Computed values

formula & theory & remark & result \\
\hline
YScO$_3$(100)/Na$_2$PtO$_2$(001) & r2SCAN+rVV10 & - & work per unit area to separate the interface into two free surfaces 0.950 J/m2; shortest interatomic distance across the interface 2.19 Å; interface dipole potential 1.78 eV \\
AuZn(111)/LiGa(111) & r2SCAN+rVV10 & - & work per unit area to separate the interface into two free surfaces 2.36 J/m2; shortest interatomic distance across the interface 2.53 Å; work function of AuZn minus that of LiGa 1.50 eV \\
Li(110)/NbIr(101), fit 2 & r2SCAN+rVV10 & - & work per unit area to separate the interface into two free surfaces 2.15 J/m2; shortest interatomic distance across the interface 2.60 Å; work function of Li minus that of NbIr -1.03 eV \\
Fm-3m YSb(100) on Fm-3m TiN(100), fit 2 & r2SCAN+rVV10 & - & work per unit area to separate the interface into two free surfaces 0.879 J/m2; shortest interatomic distance across the interface 2.60 Å; work function of YSb minus that of TiN 1.24 eV \\
Pa-3 RuTe2(100) on P42/mnm SnO2(110) & r2SCAN+rVV10 & - & work per unit area to separate the interface into two free surfaces 1.19 J/m2; shortest interatomic distance across the interface 2.49 Å; interface dipole potential -1.78 eV \\
ZrS(001)/4H SiC(11$\bar{2}$0) & r2SCAN+rVV10 & this method failed a lab check: work of separation & work per unit area to separate the interface into two free surfaces 2.23 J/m2 \\
NiSb$_2$(110)/InGaN$_2$(010) [wurtzite (10-10)] & r2SCAN+rVV10 & this method failed a lab check: work of separation & work per unit area to separate the interface into two free surfaces 1.69 J/m2 \\
SrO$_2$(001)/TaON(100) & r2SCAN+rVV10 & - & work per unit area to separate the interface into two free surfaces 1.62 J/m2; shortest interatomic distance across the interface 2.17 Å; interface dipole potential -3.42 eV \\
Sn(100)/ZrC(100) & r2SCAN+rVV10 & - & work per unit area to separate the interface into two free surfaces 1.41 J/m2; shortest interatomic distance across the interface 2.27 Å; work function of Sn minus that of ZrC 0.0312 eV \\
Fm-3m La(111) on P63/mmc Tm(0001), fit 3 & r2SCAN+rVV10 & - & work per unit area to separate the interface into two free surfaces 2.23 J/m2; shortest interatomic distance across the interface 3.54 Å; work function of La minus that of Tm -0.0975 eV \\
Sn(110)/CaAg(010) & r2SCAN+rVV10 & - & work per unit area to separate the interface into two free surfaces 1.58 J/m2; shortest interatomic distance across the interface 2.94 Å; work function of Sn minus that of CaAg 1.74 eV \\
PrOBr(001)/BaSnO$_3$(100), fit 2 & r2SCAN+rVV10 & - & work per unit area to separate the interface into two free surfaces 0.306 J/m2; shortest interatomic distance across the interface 3.02 Å; interface dipole potential -0.366 eV \\
SrCaSi(001)/rhombohedral Al$_2$O$_3$(11$\bar{2}$3), fit 4 & r2SCAN+rVV10 & - & work per unit area to separate the interface into two free surfaces 1.88 J/m2; shortest interatomic distance across the interface 2.35 Å; interface dipole potential -0.0360 eV \\
FeCo(110)/rhombohedral BaTiO$_3$(11$\bar{2}$0) & r2SCAN+rVV10 & this method failed a lab check: work of separation & work per unit area to separate the interface into two free surfaces 1.57 J/m2 \\
AgScO$_2$(0001)/rhombohedral LaAlO$_3$(0001) & r2SCAN+rVV10 & - & work per unit area to separate the interface into two free surfaces 1.90 J/m2; shortest interatomic distance across the interface 2.13 Å; interface dipole potential -1.65 eV \\
tetragonal MoO$_2$(100)/TiSi$_2$(001) [Fddd] & r2SCAN+rVV10 & - & work per unit area to separate the interface into two free surfaces 2.42 J/m2; shortest interatomic distance across the interface 1.69 Å; work function of MoO$_2$ minus that of TiSi$_2$ 2.53 eV \\
Pm-3m TmMg(100) on P63/mmc WS2(0001) & r2SCAN+rVV10 & this method failed a lab check: work of separation & work per unit area to separate the interface into two free surfaces 1.51 J/m2 \\
PtSn$_2$(111)/Lu(0001) & r2SCAN+rVV10 & - & work per unit area to separate the interface into two free surfaces 2.47 J/m2; shortest interatomic distance across the interface 2.84 Å; work function of PtSn$_2$ minus that of Lu 0.712 eV \\
Mg(0001)/MgB$_4$(001) & r2SCAN+rVV10 & this method failed a lab check: work of separation & work per unit area to separate the interface into two free surfaces 2.03 J/m2 \\
InGaAs$_2$(001) [zincblende (100)]/SrCN$_2$(01$\bar{1}$2) & r2SCAN+rVV10 & - & work per unit area to separate the interface into two free surfaces 0.657 J/m2; shortest interatomic distance across the interface 2.40 Å; interface dipole potential 1.60 eV \\
GdVO$_4$(110)/Ba$_2$HfS$_4$(001) & r2SCAN+rVV10 & - & work per unit area to separate the interface into two free surfaces 0.801 J/m2; shortest interatomic distance across the interface 2.65 Å; interface dipole potential 1.33 eV \\
I-42d CuGaSe2(110) on I-42d CuInS2(110) & r2SCAN+rVV10 & - & work per unit area to separate the interface into two free surfaces 1.24 J/m2; shortest interatomic distance across the interface 2.25 Å; interface dipole potential 0.00473 eV \\
Fm-3m Pt(111) on Fm-3m La(111) & r2SCAN+rVV10 & - & work per unit area to separate the interface into two free surfaces 4.45 J/m2; shortest interatomic distance across the interface 2.63 Å; work function of Pt minus that of La 2.39 eV \\
Co$_2$Si(100)/IrSi(011) & r2SCAN+rVV10 & - & work per unit area to separate the interface into two free surfaces 4.01 J/m2; shortest interatomic distance across the interface 2.20 Å; work function of Co$_2$Si minus that of IrSi -0.847 eV \\
P-3m1 Ge2Sb2Te5(0001) on R-3m Al4C3(0001) & r2SCAN+rVV10 & - & work per unit area to separate the interface into two free surfaces 0.364 J/m2; shortest interatomic distance across the interface 3.15 Å; interface dipole potential 0.605 eV \\
Ti$_3$AlC$_2$(0001)/InGaN$_2$(100) [wurtzite (11-20)] & r2SCAN+rVV10 & this method failed a lab check: work of separation & work per unit area to separate the interface into two free surfaces 4.25 J/m2 \\
Cu(001) in contact with TiN(001) & r2SCAN+rVV10 & - & reversible work per unit area to separate the interface into two free surfaces 1.83 J/m2; work of adhesion (lesser of the work of separation and twice the metal surface energy) 1.83 J/m2; equilibrium contact angle 95.4 °; interfacial distance 2.34 Å \\
Cu(111) in contact with Li$_2$O(111) & r2SCAN+rVV10 & this method failed a lab check: a work of adhesion's change between two substrates & reversible work per unit area to separate the interface into two free surfaces 0.620 J/m2; work of adhesion (lesser of the work of separation and twice the metal surface energy) 0.618 J/m2; equilibrium contact angle 132 ° \\
Cr$_2$AlC(0001)/RbTmO$_2$(10$\bar{1}$4), fit 2 & r2SCAN+rVV10 & this method failed a lab check: work of separation & work per unit area to separate the interface into two free surfaces 1.06 J/m2 \\
MgAg(100)/PbTi$_3$O$_7$(001) & r2SCAN+rVV10 & this method failed a lab check: work of separation & work per unit area to separate the interface into two free surfaces 1.67 J/m2 \\
Co2Si(101) [Pnma] on RbLaS2(0001) [R-3m] & r2SCAN+rVV10 & this method failed a lab check: work of separation & work per unit area to separate the interface into two free surfaces 0.321 J/m2 \\
hexagonal C(0001)/SrAs(10$\bar{1}$0) & r2SCAN+rVV10 & this method failed a lab check: work of separation & work per unit area to separate the interface into two free surfaces 0.524 J/m2 \\